Calculated properties

Pt$_{2}$NiCo$_{8}$ [Cm] was studied in PBEsol, where its formation energy per atom equals -0.02 eV per atom.

The (100) face of PdRb$_{2}$H$_{4}$ [P4$_{2}$/mnm] (11.6 Å film) was studied in HISS, where its computed direct band gap equals 4.576 eV.

AlAuCaSr [Amm2] was studied in PBEsol, where its V/N equals 28.2 A^3/atom.

Hf2Ir5Pt [Pbam] was studied in vdW-DF-cx, where its electronic density of states near the Fermi level (within about 0.4 eV) equals 0.603 states/eV per atom.

Within r2SCAN, the (10-10) face of Ni$_{6}$Ge$_{2}$Si [P-62m] (11.1 Å film) is found to have an electronic density of states near the Fermi level (within about 0.2 eV) of 0.507 states/eV per atom.

The (100) face of Ni$_{5}$Fe$_{2}$ [C2/c] (10.9 Å film) was studied in HSE06, where its computed VBM–CBM gap equals 0.00 eV.

PtTiO$_{4}$ [I4$_{1}$md] was studied in HSE12+SOC, where its computed direct band gap equals 2.940 eV.

The (101) surface of WNi4 [I4/m] (6.0 Å film) was studied in PBEsol, where its surface energy γ equals 3.27 J/m2.

Within optPBE-vdW, a Ge substitutional on Ga (Ge$_{Ga}$) in Ga$_{2}$CuZr$_{6}$ [P31m] (1 in 12) is found to have an electronic density of states near the Fermi level (within about 0.4 eV) of 1.166 states/eV per atom.

Within vdW-DF3-opt1, the (001) face of epsilon1-Cu$_{3}$Ge [Pmmn] (13.5 Å film) is found to have an E$_{vac}$ − E$_{F}$ of 4.74 eV. Experiment gives Cu3Ge (Pmmn) a work function of 4.47 eV (epitaxial film on sapphire, average value, Kelvin probe force microscopy).

Within r2SCAN, the (001) face of In$_{2}$Au$_{8}$Ge [Immm] (5.9 Å film) is found to have a surface energy γ of 0.84 J/m2.

Within HSE06, the (11-20) face of InY$_{2}$P [R-3m] (7.7 Å film) is found to have a computed VBM–CBM gap of 0.00 eV.

The (10-10) face of VMgN$_{2}$ [R-3m] (6.7 Å film) was studied in SevenNet-0 (machine-learned potential), where its surface energy γ equals 1.73 J/m2.

The (100) face of BiZrY [I4/mmm] (8.5 Å film) was studied in HSE03+SOC, where its computed VBM–CBM gap equals 0.00 eV.

Y5Bi4Se [I4/m] was studied in HISS, where its electronic density of states near the Fermi level (within about 0.2 eV) equals 0.198 states/eV per atom.

Within r2SCAN, the (11-20) face of CrCdTlCl$_{6}$ [P312] (9.7 Å film) is found to have an ionisation energy of 7.25 eV.